{"formula": "SmNi₂As₂", "sg": "I4/mmm", "xc": "r2SCAN", "remark": "4f moments left out", "magnetization M [μB per atom]": 0.00}